Computed values

Formula & Symmetry & Theory & E$_{f}$ [eV atom⁻¹] \\
\hline
tetragonal Ba$_{4}$Ga$_{4}$Se$_{12}$Sn & #114 & r²SCAN, corrected for spin-orbit coupling & -1.4 \\